Formula  Space group  System  Functional  Remark  Result
MgNi2P  Pnma  (100) surface, 6.4 Å film  GGA-PBE  doubtful: it includes the strain energy of another functional's geometry  surface energy 1.32 J m-2
Fe3Ni  -  (111) film, about 8 Å thick, with Pt for the outermost Fe  GGA-PBEsol  -  near-Fermi-level density of states (DOS, window half-width ≈ 0.2 eV) 0.844 states/eV per atom; spin polarisation of the electronic states near the Fermi level -43.23 %; maximum local spin moment 2.713 μ_B